Relaxed structures from a DFT study of the reaction O-V(NMe2)3* + H2O + H2O → O-V(NMe2)2(OH)* + HNMe2 + H2O (co-reactant's ligand exchange; following O-H* + V(NMe2)4 → O-V(NMe2)3* + HNMe2; the grafted V is bonded to one O of the surface) on α-cristobalite SiO2(101) with 4.9 single silanols per nm²

They can include metastable forms and reference structures, such as a clean host or a free molecule. Learned potentials proposed many of the starting structures, and made any amorphous part.

A slab (C6H33N3O64Si32V, net moment 1 μB), relaxed in r2SCAN+rVV10 with the first 40 atoms held:
139
Lattice="12.8567 0 0 -2.0524 12.6918 0 0 0 25" pbc="T T F"
H 7.08 2.814 6
H 3.353 5.987 6
H -0.375 9.16 6
H 8.755 12.333 6
H 1.73 0.184 6.474
H 10.859 3.357 6.474
H 7.132 6.53 6.474
H 3.405 9.703 6.474
O 5.86 1.102 7.332
O 2.133 4.275 7.332
O 11.262 7.448 7.332
O 7.535 10.621 7.332
Si 6.589 2.542 7.355
Si 2.862 5.715 7.355
Si -0.866 8.888 7.355
Si 8.264 12.061 7.355
Si 2.254 0.294 7.843
O 9.266 0.518 7.774
Si 11.383 3.467 7.843
O 5.539 3.691 7.774
Si 7.656 6.64 7.843
O 1.812 6.864 7.774
Si 3.929 9.813 7.843
O 10.942 10.037 7.774
O 0 2.816 7.898
O 9.129 5.989 7.898
O 5.402 9.162 7.898
O 1.675 12.335 7.898
Si 5.232 0.017 8.345
O 2.383 1.84 8.29
Si 1.505 3.19 8.345
O 11.512 5.013 8.29
Si 10.634 6.363 8.345
O 7.785 8.186 8.29
Si 6.907 9.536 8.345
O 4.058 11.358 8.29
O 7.806 2.577 8.414
O 4.078 5.75 8.414
O 0.351 8.923 8.414
O 9.48 12.096 8.414
Si 10.775 11.239 8.85
Si 9.109 1.721 8.85
O 10.408 2.679 8.863
Si 5.375 4.89 8.86
O 6.68 5.845 8.864
Si 1.65 8.064 8.856
O 2.954 9.018 8.864
O -0.774 12.187 8.866
O 5.232 0.632 9.846
O 1.533 3.866 9.801
O 10.672 7.003 9.823
O 6.948 10.16 9.828
O 10.517 10.682 10.343
O 8.947 1.155 10.353
O 5.181 4.325 10.365
O 1.455 7.491 10.355
O 0.162 2.113 11.179
Si 0.886 3.565 11.238
O 9.195 5.332 11.209
O 5.491 8.483 11.236
Si 4.613 0.361 11.318
Si 9.997 6.739 11.256
Si 6.278 9.901 11.265
O 1.778 11.636 11.272
O -0.183 4.724 11.597
O 8.983 7.946 11.596
O 5.27 11.114 11.592
O 3.597 1.554 11.721
Si 9.431 1.373 11.884
Si 5.654 4.507 11.907
Si 1.917 7.675 11.898
Si 11.051 10.846 11.861
O -0.348 10.18 11.978
O 10.913 0.786 12.139
O 7.138 3.914 12.132
O 3.4 7.082 12.131
O 9.529 2.939 12.272
O 2.064 3.622 12.332
O 5.765 6.072 12.305
O 2.01 9.225 12.327
O -1.661 12.399 12.292
O 5.798 0.364 12.424
Si 12.472 1.124 12.351
Si 8.68 4.306 12.361
O 11.148 6.731 12.393
Si 4.944 7.459 12.375
O 7.431 9.912 12.401
Si 1.165 10.607 12.373
Si -0.393 5.853 12.741
O 8.385 0.581 12.819
Si 3.333 2.729 12.808
O 0.881 6.844 12.829
Si 8.756 9.057 12.751
O 10.019 10.065 12.843
Si 5.097 12.23 12.757
O 4.633 3.702 12.87
O -0.12 1.881 13.775
O 8.903 5.024 13.813
O 5.15 8.174 13.832
O 1.261 11.292 13.81
H 0.82 1.955 14.026
O 2.824 2.17 14.233
H -0.439 4.208 14.249
H 9.808 4.976 14.153
O -0.733 5.123 14.159
H 8.707 7.386 14.236
H 6.056 8.165 14.17
O 8.448 8.314 14.17
H 4.952 10.538 14.198
O 4.996 11.5 14.202
H 3.167 1.431 14.817
H 3.114 9.662 14.971
H 10.318 11.763 15.046
H 10.861 9.41 15.338
H 3.393 12.688 15.382
H 0.632 0.306 15.634
V 0.954 11.387 15.607
H 5.236 1.667 15.921
C -1.845 12.019 15.857
C 3.014 9.438 16.032
N -0.804 11.021 15.994
H 2.913 8.349 16.127
N 3.543 0.423 16.194
C 4.991 0.621 16.153
C -1.349 9.688 16.178
H -0.548 8.954 16.258
H 3.94 9.734 16.544
N 1.851 10.107 16.579
H 10.426 12.103 16.783
H 5.457 0.371 17.115
H 10.897 9.645 17.09
H 3.085 2.233 17.168
H 1.868 0.959 17.349
C 2.939 1.152 17.297
C 1.572 9.737 17.949
H 1.415 8.653 18.038
H 3.388 0.869 18.258
H 0.675 10.245 18.305
H 2.406 10.002 18.611

A slab (C6H37N3O66Si32V, net moment 1 μB), relaxed in r2SCAN+rVV10 with the first 40 atoms held:
145
Lattice="12.8567 0 0 -2.0524 12.6918 0 0 0 27.5" pbc="T T F"
H 7.08 2.814 6
H 3.353 5.987 6
H -0.375 9.16 6
H 8.755 12.333 6
H 1.73 0.184 6.474
H 10.859 3.357 6.474
H 7.132 6.53 6.474
H 3.405 9.703 6.474
O 5.86 1.102 7.332
O 2.133 4.275 7.332
O 11.262 7.448 7.332
O 7.535 10.621 7.332
Si 6.589 2.542 7.355
Si 2.862 5.715 7.355
Si -0.866 8.888 7.355
Si 8.264 12.061 7.355
Si 2.254 0.294 7.843
O 9.266 0.518 7.774
Si 11.383 3.467 7.843
O 5.539 3.691 7.774
Si 7.656 6.64 7.843
O 1.812 6.864 7.774
Si 3.929 9.813 7.843
O 10.942 10.037 7.774
O 0 2.816 7.898
O 9.129 5.989 7.898
O 5.402 9.162 7.898
O 1.675 12.335 7.898
Si 5.232 0.017 8.345
O 2.383 1.84 8.29
Si 1.505 3.19 8.345
O 11.512 5.013 8.29
Si 10.634 6.363 8.345
O 7.785 8.186 8.29
Si 6.907 9.536 8.345
O 4.058 11.358 8.29
O 7.806 2.577 8.414
O 4.078 5.75 8.414
O 0.351 8.923 8.414
O 9.48 12.096 8.414
Si 9.107 1.72 8.852
O 10.408 2.677 8.863
Si 5.377 4.892 8.856
O 6.68 5.846 8.864
Si 1.65 8.066 8.853
O 2.954 9.018 8.864
Si 10.777 11.238 8.853
O -0.774 12.19 8.865
O 5.252 0.631 9.839
O 1.529 3.843 9.817
O 10.666 7.003 9.824
O 6.929 10.172 9.824
O 10.548 10.677 10.35
O 8.93 1.156 10.354
O 5.182 4.33 10.361
O 1.45 7.495 10.353
O 0.11 2.134 11.212
O 9.183 5.343 11.218
O 5.465 8.508 11.238
Si 4.602 0.38 11.295
Si 0.861 3.57 11.252
Si 9.981 6.752 11.256
Si 6.253 9.927 11.263
O 1.746 11.669 11.275
O 3.594 1.602 11.628
O -0.182 4.754 11.597
O 8.967 7.962 11.585
O 5.242 11.138 11.593
Si 9.401 1.374 11.889
Si 5.649 4.532 11.901
Si 1.91 7.7 11.892
Si 11.05 10.855 11.88
O 10.876 0.773 12.143
O 7.125 3.93 12.144
O 3.385 7.091 12.136
O -0.345 10.211 12.057
O 9.511 2.942 12.268
O 5.758 6.097 12.292
O 2.014 9.251 12.308
O -1.679 12.415 12.29
O 5.764 0.394 12.423
Si 12.43 1.122 12.369
O 2.026 3.608 12.372
Si 8.671 4.314 12.368
O 11.132 6.75 12.395
Si 4.928 7.479 12.375
O 7.413 9.936 12.389
Si 1.181 10.643 12.407
Si -0.403 5.882 12.74
Si 8.732 9.073 12.741
O 8.347 0.597 12.827
Si 3.336 2.737 12.751
O 0.864 6.883 12.827
O 10 10.073 12.839
Si 5.058 12.248 12.766
O 4.606 3.735 12.851
O -0.184 1.851 13.811
O 8.896 5.025 13.822
O 5.117 8.188 13.835
O 1.357 11.321 13.843
H 0.733 1.834 14.123
O 2.929 2.044 14.17
H 9.797 4.973 14.17
O -0.729 5.159 14.165
H 8.685 7.412 14.244
H 6.024 8.222 14.172
O 8.399 8.329 14.152
H 4.753 10.575 14.199
O 4.94 11.52 14.208
H -0.423 4.25 14.271
H 3.32 1.191 14.394
H 1.075 8.408 14.992
H 2.824 8.177 15.051
H 10.452 11.814 15.156
H 5.214 0.146 15.336
H 10.675 9.342 15.276
V 1.047 10.972 15.649
C 1.936 8.358 15.669
H 0.938 0.124 15.845
N -0.753 10.75 15.919
C -1.664 11.881 15.962
H -0.758 8.65 16.078
C -1.454 9.489 16.082
H 4.614 1.561 16.245
C 4.808 0.481 16.293
H 1.783 7.479 16.311
N 2.064 9.583 16.448
H 4.189 9.711 16.381
N 1.547 12.44 16.628
H 10.664 11.903 16.922
H 10.863 9.483 17.036
H 5.586 0.322 17.051
C 3.358 9.697 17.099
H 3.397 10.61 17.692
H 3.522 8.847 17.774
C 3.032 0.152 17.899
H 2.786 1.223 17.886
H 1.067 9.301 17.941
H 0.078 12.276 18.125
H 1.7 12.684 18.713
H 0.374 8.183 18.768
O 0.636 9.106 18.814
H -0.783 10.177 19.077
O -1.559 10.767 19.156
H -1.668 10.903 20.1

A slab (C6H37N3O66Si32V, net moment 1 μB), relaxed in r2SCAN+rVV10 with the first 40 atoms held:
145
Lattice="12.8567 0 0 -2.0524 12.6918 0 0 0 27.5" pbc="T T F"
H 7.08 2.814 6
H 3.353 5.987 6
H -0.375 9.16 6
H 8.755 12.333 6
H 1.73 0.184 6.474
H 10.859 3.357 6.474
H 7.132 6.53 6.474
H 3.405 9.703 6.474
O 5.86 1.102 7.332
O 2.133 4.275 7.332
O 11.262 7.448 7.332
O 7.535 10.621 7.332
Si 6.589 2.542 7.355
Si 2.862 5.715 7.355
Si -0.866 8.888 7.355
Si 8.264 12.061 7.355
Si 2.254 0.294 7.843
O 9.266 0.518 7.774
Si 11.383 3.467 7.843
O 5.539 3.691 7.774
Si 7.656 6.64 7.843
O 1.812 6.864 7.774
Si 3.929 9.813 7.843
O 10.942 10.037 7.774
O 0 2.816 7.898
O 9.129 5.989 7.898
O 5.402 9.162 7.898
O 1.675 12.335 7.898
Si 5.232 0.017 8.345
O 2.383 1.84 8.29
Si 1.505 3.19 8.345
O 11.512 5.013 8.29
Si 10.634 6.363 8.345
O 7.785 8.186 8.29
Si 6.907 9.536 8.345
O 4.058 11.358 8.29
O 7.806 2.577 8.414
O 4.078 5.75 8.414
O 0.351 8.923 8.414
O 9.48 12.096 8.414
Si 10.777 11.238 8.849
Si 9.107 1.72 8.853
O 10.408 2.677 8.863
Si 5.377 4.891 8.854
O 6.68 5.847 8.864
Si 1.65 8.068 8.858
O 2.956 9.018 8.863
O -0.775 12.192 8.865
O 5.262 0.636 9.833
O 1.525 3.83 9.824
O 10.661 7.006 9.823
O 6.921 10.175 9.825
O 10.548 10.662 10.339
O 8.931 1.153 10.355
O 5.185 4.315 10.353
O 1.456 7.526 10.37
O 0.086 2.152 11.244
O 9.187 5.342 11.218
O 5.457 8.518 11.243
Si 4.593 0.384 11.278
Si 0.86 3.576 11.266
Si 9.977 6.755 11.255
Si 6.246 9.935 11.265
O 1.738 11.672 11.254
O 3.584 1.61 11.591
O -0.163 4.779 11.606
O 8.955 7.959 11.587
O 5.234 11.147 11.599
Si 9.397 1.373 11.891
Si 5.651 4.527 11.89
Si 1.91 7.729 11.915
Si 11.047 10.849 11.865
O 7.128 3.931 12.144
O -0.345 10.216 12.06
O 10.867 0.763 12.156
O 3.381 7.111 12.158
O 9.513 2.941 12.265
O 5.751 6.094 12.262
O -1.681 12.412 12.263
O 5.745 0.401 12.415
Si 12.421 1.113 12.382
O 2.024 3.598 12.389
Si 8.674 4.314 12.368
O 11.129 6.763 12.392
Si 4.931 7.479 12.378
O 2.014 9.279 12.352
O 7.409 9.942 12.388
Si 1.175 10.669 12.41
Si 3.343 2.726 12.737
Si -0.402 5.905 12.746
Si 8.727 9.077 12.738
O 8.335 0.605 12.83
O 4.608 3.73 12.84
O 0.859 6.911 12.842
O 9.997 10.073 12.826
Si 5.043 12.263 12.763
O -0.185 1.789 13.847
O 8.902 5.02 13.823
O 5.148 8.156 13.845
O 1.323 11.408 13.822
O 2.988 1.992 14.149
H 6.066 8.252 14.136
H 0.733 1.773 14.154
H 9.807 4.977 14.163
O -0.748 5.185 14.168
O 8.398 8.343 14.156
O 4.927 11.555 14.218
H 3.336 1.101 14.287
H -0.388 4.303 14.316
H 8.69 7.429 14.256
H 4.513 10.685 14.256
H -1.176 11.275 14.757
H 3.017 7.819 15.216
H 1.316 8.308 15.297
H 11.015 9.794 15.472
C -1.331 10.74 15.695
V 1.508 11.11 15.659
C 2.273 8.353 15.818
H 5.829 0.112 15.867
H 4.991 1.669 15.954
N 2.683 9.733 16.027
H 4.733 9.279 16.2
H 10.852 11.341 16.321
N -0.068 10.517 16.37
C 5.128 0.704 16.459
N 3.855 0.012 16.621
H 2.623 1.735 16.634
C 3.945 9.823 16.736
H 2.172 7.827 16.777
H 4.26 10.86 16.846
C 2.848 0.859 17.252
H 1.933 0.296 17.427
H 5.594 0.913 17.434
H -0.791 8.954 17.576
H 3.855 9.384 17.738
C -0.226 9.891 17.668
H 0.747 9.674 18.108
H 3.206 1.221 18.224
H 2.196 11.772 18.273
H -0.768 10.551 18.358
O 2.313 11.466 19.199
H 3.097 11.92 19.518
H 0.714 12.002 19.985
O -0.159 12.338 20.254
H -0.351 11.884 21.077

A slab (C6H37N3O66Si32V, net moment 1 μB), relaxed in r2SCAN+rVV10 with the first 40 atoms held:
145
Lattice="12.8567 0 0 -2.0524 12.6918 0 0 0 27.5" pbc="T T F"
H 7.08 2.814 6
H 3.353 5.987 6
H -0.375 9.16 6
H 8.755 12.333 6
H 1.73 0.184 6.474
H 10.859 3.357 6.474
H 7.132 6.53 6.474
H 3.405 9.703 6.474
O 5.86 1.102 7.332
O 2.133 4.275 7.332
O 11.262 7.448 7.332
O 7.535 10.621 7.332
Si 6.589 2.542 7.355
Si 2.862 5.715 7.355
Si -0.866 8.888 7.355
Si 8.264 12.061 7.355
Si 2.254 0.294 7.843
O 9.266 0.518 7.774
Si 11.383 3.467 7.843
O 5.539 3.691 7.774
Si 7.656 6.64 7.843
O 1.812 6.864 7.774
Si 3.929 9.813 7.843
O 10.942 10.037 7.774
O 0 2.816 7.898
O 9.129 5.989 7.898
O 5.402 9.162 7.898
O 1.675 12.335 7.898
Si 5.232 0.017 8.345
O 2.383 1.84 8.29
Si 1.505 3.19 8.345
O 11.512 5.013 8.29
Si 10.634 6.363 8.345
O 7.785 8.186 8.29
Si 6.907 9.536 8.345
O 4.058 11.358 8.29
O 7.806 2.577 8.414
O 4.078 5.75 8.414
O 0.351 8.923 8.414
O 9.48 12.096 8.414
Si 10.778 11.239 8.849
Si 9.109 1.721 8.851
O 10.408 2.679 8.863
Si 5.376 4.891 8.858
O 6.68 5.846 8.864
Si 1.649 8.064 8.855
O 2.954 9.018 8.864
O -0.774 12.191 8.865
O 5.226 0.628 9.846
O 1.527 3.865 9.802
O 10.663 7.006 9.822
O 6.943 10.167 9.825
O 10.556 10.673 10.345
O 8.943 1.153 10.353
O 5.184 4.325 10.364
O 1.449 7.493 10.355
O 0.133 2.145 11.199
Si 0.868 3.59 11.24
O 9.185 5.352 11.224
O 5.467 8.504 11.23
Si 4.602 0.382 11.318
Si 9.985 6.759 11.258
Si 6.258 9.92 11.258
O 1.752 11.664 11.311
O -0.187 4.762 11.589
O 8.973 7.971 11.59
O 5.251 11.139 11.572
O 3.592 1.589 11.693
Si 9.421 1.379 11.885
Si 5.655 4.524 11.904
Si 1.913 7.683 11.895
Si 11.055 10.864 11.871
O 10.9 0.788 12.145
O 7.133 3.926 12.144
O 3.393 7.081 12.128
O -0.347 10.208 12.073
O 9.522 2.946 12.26
O 2.047 3.647 12.337
O 5.767 6.091 12.287
O 2.018 9.235 12.316
O -1.661 12.424 12.274
O 5.787 0.393 12.422
Si 12.456 1.138 12.36
Si 8.678 4.316 12.371
O 11.139 6.764 12.393
Si 4.934 7.471 12.368
O 7.406 9.93 12.397
Si 1.183 10.62 12.42
Si -0.405 5.882 12.741
Si 8.736 9.082 12.745
Si 5.081 12.246 12.748
O 8.371 0.592 12.821
Si 3.325 2.757 12.784
O 0.872 6.87 12.835
O 9.993 10.099 12.83
O 4.621 3.729 12.867
O -0.139 1.866 13.798
O 8.906 5.015 13.828
O 5.131 8.182 13.827
O 1.361 11.264 13.872
H 0.797 1.922 14.059
O 2.825 2.166 14.207
H 9.81 4.969 14.169
O -0.758 5.15 14.153
H 6.037 8.199 14.164
O 8.426 8.351 14.166
H 4.824 10.548 14.165
O 4.975 11.5 14.184
H -0.423 4.255 14.28
H 8.736 7.444 14.275
H 3.201 1.412 14.715
H 11.172 9.478 14.904
H 10.471 11.724 15.002
H 2.933 9.267 15.068
H 5.578 0.093 15.411
H 5.166 1.792 15.702
V 1.111 11.376 15.677
H -0.229 8.926 15.751
C -1.09 9.593 15.815
H 0.619 0.248 15.861
C -1.783 11.909 15.898
N -0.666 10.982 15.972
C 5.062 0.771 16.092
C 3.181 9.44 16.117
N 3.654 0.4 16.22
H 4.168 9.916 16.174
H 3.266 8.454 16.595
H 11.161 9.269 16.67
N 2.157 10.243 16.771
H 10.419 11.798 16.772
H 2.929 2.228 16.982
H 5.565 0.737 17.065
C 2.976 1.167 17.255
H 1.961 0.805 17.41
H 1.023 8.838 17.582
H -0.66 10.949 18.018
O 0.494 8.226 18.132
C 2.544 10.625 18.123
H 3.446 11.249 18.116
H 3.511 1.085 18.209
H 1.135 7.731 18.648
H 1.733 11.157 18.621
H 2.773 9.737 18.728
H -0.452 9.833 19.004
O -0.733 10.759 18.965

A slab (C6H37N3O66Si32V, net moment 1 μB), relaxed in r2SCAN+rVV10 with the first 40 atoms held:
145
Lattice="12.8567 0 0 -2.0524 12.6918 0 0 0 27.5" pbc="T T F"
H 7.08 2.814 6
H 3.353 5.987 6
H -0.375 9.16 6
H 8.755 12.333 6
H 1.73 0.184 6.474
H 10.859 3.357 6.474
H 7.132 6.53 6.474
H 3.405 9.703 6.474
O 5.86 1.102 7.332
O 2.133 4.275 7.332
O 11.262 7.448 7.332
O 7.535 10.621 7.332
Si 6.589 2.542 7.355
Si 2.862 5.715 7.355
Si -0.866 8.888 7.355
Si 8.264 12.061 7.355
Si 2.254 0.294 7.843
O 9.266 0.518 7.774
Si 11.383 3.467 7.843
O 5.539 3.691 7.774
Si 7.656 6.64 7.843
O 1.812 6.864 7.774
Si 3.929 9.813 7.843
O 10.942 10.037 7.774
O 0 2.816 7.898
O 9.129 5.989 7.898
O 5.402 9.162 7.898
O 1.675 12.335 7.898
Si 5.232 0.017 8.345
O 2.383 1.84 8.29
Si 1.505 3.19 8.345
O 11.512 5.013 8.29
Si 10.634 6.363 8.345
O 7.785 8.186 8.29
Si 6.907 9.536 8.345
O 4.058 11.358 8.29
O 7.806 2.577 8.414
O 4.078 5.75 8.414
O 0.351 8.923 8.414
O 9.48 12.096 8.414
Si 10.774 11.238 8.847
Si 9.109 1.721 8.851
O 10.408 2.679 8.863
Si 5.376 4.89 8.859
O 6.68 5.845 8.864
Si 1.65 8.065 8.856
O 2.954 9.018 8.864
O -0.774 12.187 8.867
O 5.231 0.623 9.849
O 1.533 3.863 9.803
O 10.672 7.005 9.822
O 6.949 10.164 9.826
O 10.513 10.67 10.335
O 8.947 1.156 10.354
O 5.182 4.322 10.363
O 1.458 7.501 10.361
O 0.16 2.118 11.185
Si 0.887 3.568 11.243
O 9.202 5.33 11.209
O 5.489 8.489 11.232
Si 4.614 0.366 11.324
Si 9.998 6.74 11.256
Si 6.278 9.906 11.263
O 1.771 11.645 11.306
O -0.177 4.73 11.603
O 8.979 7.943 11.597
O 5.27 11.119 11.591
O 3.604 1.567 11.712
Si 11.048 10.839 11.849
Si 9.434 1.373 11.884
Si 5.659 4.51 11.902
Si 1.92 7.684 11.903
O -0.351 10.171 11.972
O 10.914 0.782 12.136
O 7.142 3.916 12.127
O 3.403 7.092 12.136
Si 12.474 1.118 12.348
O 9.532 2.938 12.273
O 2.064 3.621 12.34
O 5.771 6.077 12.292
O 2.009 9.232 12.344
O -1.659 12.394 12.269
O 5.8 0.37 12.428
Si 8.684 4.306 12.36
O 11.151 6.739 12.391
Si 4.95 7.462 12.371
O 7.431 9.914 12.399
Si 1.152 10.608 12.392
Si -0.391 5.861 12.744
O 8.388 0.582 12.82
Si 3.341 2.735 12.807
O 0.884 6.851 12.832
Si 8.753 9.056 12.75
O 10.019 10.062 12.838
Si 5.099 12.234 12.759
O 4.636 3.712 12.869
O -0.114 1.853 13.782
O 8.904 5.026 13.812
O 5.165 8.172 13.829
O 1.202 11.278 13.842
H 0.825 1.93 14.032
O 2.845 2.159 14.231
H 9.806 4.972 14.159
O -0.74 5.143 14.165
H 8.705 7.39 14.239
H 6.073 8.167 14.163
O 8.446 8.317 14.171
H 4.931 10.54 14.2
O 4.998 11.501 14.201
H -0.414 4.243 14.286
H 3.223 1.431 14.802
H 3.052 9.57 14.817
H 10.579 11.608 14.862
H 11.282 9.287 15.244
H 5.567 0.019 15.467
H 0.721 0.233 15.57
V 1.042 11.4 15.654
C -1.756 11.94 15.765
H 5.3 1.705 15.933
C 3.073 9.392 15.892
H 2.94 8.315 16.05
N 3.632 0.433 16.207
C 5.076 0.662 16.198
C -1.221 9.632 16.223
N -0.711 10.998 16.152
H 4.064 9.663 16.28
H -0.441 8.956 16.574
N 2.02 10.137 16.554
H 10.358 12.052 16.565
H 10.779 9.577 16.909
H 3.135 2.274 17.095
H 5.512 0.463 17.184
H 1.906 1.015 17.273
C 2.98 1.201 17.263
C 1.943 9.859 17.973
H -0.821 11.414 18.006
H 1.749 8.791 18.148
H 3.385 0.943 18.248
H 1.153 10.438 18.445
H 2.882 10.113 18.478
O -1.047 11.642 18.935
H -1.525 10.88 19.273
H 0.44 12.072 19.949
O 1.304 12.216 20.373
H 3.184 0.159 21.072

A slab (C6H33N3O64Si32V, net moment 1 μB), relaxed in r2SCAN+rVV10 with the first 40 atoms held:
139
Lattice="12.8567 0 0 -2.0524 12.6918 0 0 0 27.5" pbc="T T F"
H 7.08 2.814 6
H 3.353 5.987 6
H -0.375 9.16 6
H 8.755 12.333 6
H 1.73 0.184 6.474
H 10.859 3.357 6.474
H 7.132 6.53 6.474
H 3.405 9.703 6.474
O 5.86 1.102 7.332
O 2.133 4.275 7.332
O 11.262 7.448 7.332
O 7.535 10.621 7.332
Si 6.589 2.542 7.355
Si 2.862 5.715 7.355
Si -0.866 8.888 7.355
Si 8.264 12.061 7.355
Si 2.254 0.294 7.843
O 9.266 0.518 7.774
Si 11.383 3.467 7.843
O 5.539 3.691 7.774
Si 7.656 6.64 7.843
O 1.812 6.864 7.774
Si 3.929 9.813 7.843
O 10.942 10.037 7.774
O 0 2.816 7.898
O 9.129 5.989 7.898
O 5.402 9.162 7.898
O 1.675 12.335 7.898
Si 5.232 0.017 8.345
O 2.383 1.84 8.29
Si 1.505 3.19 8.345
O 11.512 5.013 8.29
Si 10.634 6.363 8.345
O 7.785 8.186 8.29
Si 6.907 9.536 8.345
O 4.058 11.358 8.29
O 7.806 2.577 8.414
O 4.078 5.75 8.414
O 0.351 8.923 8.414
O 9.48 12.096 8.414
Si 9.107 1.72 8.853
O 10.408 2.677 8.863
Si 5.377 4.891 8.855
O 6.68 5.846 8.864
Si 1.65 8.066 8.854
O 2.955 9.017 8.864
Si 10.777 11.238 8.852
O -0.775 12.191 8.865
O 5.259 0.643 9.832
O 1.528 3.842 9.817
O 10.667 7.003 9.823
O 6.918 10.168 9.829
O 10.552 10.671 10.348
O 8.933 1.156 10.356
O 5.182 4.317 10.355
O 1.448 7.501 10.354
O 0.11 2.133 11.215
O 9.183 5.34 11.212
O 1.763 11.658 11.24
Si 4.604 0.378 11.282
Si 0.861 3.568 11.253
Si 9.981 6.749 11.254
O 5.471 8.508 11.262
Si 6.257 9.926 11.278
O 3.584 1.59 11.618
O -0.181 4.752 11.601
O 8.968 7.958 11.586
O 5.248 11.136 11.622
Si 9.406 1.375 11.891
Si 5.651 4.519 11.893
Si 1.913 7.698 11.893
Si 11.062 10.851 11.875
O 10.879 0.77 12.148
O 7.128 3.919 12.136
O 3.384 7.077 12.127
O -0.328 10.218 12.051
O 9.519 2.943 12.269
O 5.759 6.083 12.276
O 2.024 9.248 12.317
O -1.674 12.411 12.284
O 5.762 0.398 12.412
Si 12.434 1.117 12.37
O 2.027 3.603 12.373
Si 8.672 4.311 12.363
O 11.13 6.746 12.394
Si 4.926 7.463 12.381
O 7.429 9.934 12.393
Si 1.201 10.647 12.389
Si 3.336 2.726 12.743
Si -0.403 5.882 12.74
Si 8.746 9.069 12.744
O 8.352 0.602 12.834
O 4.61 3.719 12.843
O 0.862 6.884 12.824
O 10.02 10.065 12.84
Si 5.057 12.263 12.778
O -0.173 1.835 13.817
O 8.892 5.028 13.815
O 1.397 11.365 13.805
O 5.097 8.132 13.858
H 0.751 1.839 14.11
O 2.931 2.026 14.16
H 9.793 4.983 14.162
O -0.731 5.165 14.168
H 8.671 7.392 14.223
H 6.004 8.257 14.167
O 8.437 8.327 14.162
O 4.947 11.58 14.243
H -0.415 4.261 14.283
H 4.472 10.745 14.304
H 3.328 1.171 14.365
H 10.623 11.603 15.052
H 2.838 7.651 15.231
H 1.127 8.06 15.161
H 5.116 0.328 15.344
H 10.91 9.128 15.364
V 1.21 10.9 15.603
H -0.96 12.676 15.663
C 2.021 8.13 15.784
N -0.581 10.631 15.941
C -1.502 11.75 15.856
N 2.348 9.511 16.076
H 4.423 9.167 16.204
C -1.273 9.383 16.192
H -0.568 8.566 16.338
C 4.763 0.523 16.36
H 4.464 1.577 16.438
H 1.847 7.549 16.702
N 1.615 12.329 16.708
C 3.613 9.644 16.77
H 10.797 11.869 16.795
H 3.868 10.693 16.919
H 5.625 0.375 17.026
H 10.969 9.464 17.099
H 3.573 9.156 17.754
C 1.171 12.505 18.073
H 2.916 0.852 18.252
H 0.324 11.851 18.28
H 1.971 12.272 18.791
